| Formula | Symmetry | Functional | Result |
|---|---|---|---|
| spiroffite-type Co2O8Te3 | - | r2SCAN+U | Λ50 (r2SCAN+U phonon BTE, 300 K) 24.5 nm; r2SCAN+U BTE 4ph share of heat-carrying phonon scattering at T = 300 K 9.2 % |
| Cu11O24Y6 | P-1, triclinic | r2SCAN+U | Λ50 (r2SCAN+U phonon BTE, 300 K) 88.6 nm; r2SCAN+U BTE 4ph share of heat-carrying phonon scattering at T = 300 K 2.9 % |
| Cu2MoO5 | C2/m | r2SCAN+U | Λ50 (r2SCAN+U phonon BTE, 300 K) 10.1 nm; r2SCAN+U BTE 4ph share of heat-carrying phonon scattering at T = 300 K 26.0 % |
| tetragonal spinel Mn2O4Ti | - | r2SCAN+U | Λ50 (r2SCAN+U phonon BTE, 300 K) 95.5 nm; r2SCAN+U BTE 4ph share of heat-carrying phonon scattering at T = 300 K 6.0 %; proportion of r2SCAN+U κ_lat remaining with grain-boundary scattering in 50 nm grains at 300 K 43.4 % |
| MgNiAs2O7 | P21/c | r2SCAN+U | Λ50 (r2SCAN+U phonon BTE, 300 K) 45.1 nm; r2SCAN+U BTE 4ph share of heat-carrying phonon scattering at T = 300 K 12.9 % |
| Mg2MnNb2O8 | C2/c, monoclinic | r2SCAN+U | Λ50 (r2SCAN+U phonon BTE, 300 K) 27.4 nm; r2SCAN+U BTE 4ph share of heat-carrying phonon scattering at T = 300 K 6.1 % |
| LiMnNiO4 | Imma, orthorhombic | r2SCAN+U | Λ50 (r2SCAN+U phonon BTE, 300 K) 61.9 nm; r2SCAN+U BTE 4ph share of heat-carrying phonon scattering at T = 300 K 2.6 % |
| CuGdO2 | R-3m, rhombohedral | r2SCAN+U | Λ50 (r2SCAN+U phonon BTE, 300 K) 161.0 nm; r2SCAN+U BTE 4ph share of heat-carrying phonon scattering at T = 300 K 14.0 % |
| olivine FeLiO4P | - | r2SCAN+U | Λ50 (r2SCAN+U phonon BTE, 300 K) 11.9 nm; r2SCAN+U BTE 4ph share of heat-carrying phonon scattering at T = 300 K 11.2 % |
| MoSi2O6 | C2/c | r2SCAN+U | Λ50 (r2SCAN+U phonon BTE, 300 K) 9.6 nm; r2SCAN+U BTE 4ph share of heat-carrying phonon scattering at T = 300 K 15.0 %; proportion of r2SCAN+U κ_lat remaining with grain-boundary scattering in 50 nm grains at 300 K 73.4 % |
| Ni2Mn3O8 | C2/m | r2SCAN+U | Λ50 (r2SCAN+U phonon BTE, 300 K) 115.2 nm; r2SCAN+U BTE 4ph share of heat-carrying phonon scattering at T = 300 K 2.8 % |
| O9Ti2V4 | P-3c1, trigonal | r2SCAN+U | Λ50 (r2SCAN+U phonon BTE, 300 K) 69.7 nm; r2SCAN+U BTE 4ph share of heat-carrying phonon scattering at T = 300 K 3.0 % |